Simulation summary

| Formula | Symmetry | Functional | Electric field gradient Vzz at N [×10²¹ V/m²] | Asymmetry parameter of the electric field gradient at N | Magnitude of the N quadrupole coupling constant [MHz] | Highest nuclear quadrupole resonance frequency of nitrogen [MHz] | Electric field gradient Vzz at Zn [×10²¹ V/m²] | Asymmetry parameter of the electric field gradient at Zn |
|---|---|---|---|---|---|---|---|---|
| NH4Zn(HPO4)(H2PO4) | P2_1/c, #14 | r2SCAN+rVV10 | -0.33 | 0.25 | 0.162 | 0.131 | 3.34 | 0.57 |